Calculated properties

[DFT-PBE] Al Σ5(310) with Co: E_GB = -0.086 J m-2, work of separation = 1.88 J m-2, E_seg (weakest-bound solute) = -0.879 eV, e_GB = 0.591 angstrom
[PBE] Ru (10-12) twin boundary doped with two B atoms: E_GB = -0.265 J m-2, work of separation = 4.81 J m-2, Rice–Wang embrittling potency = 0.727 eV per solute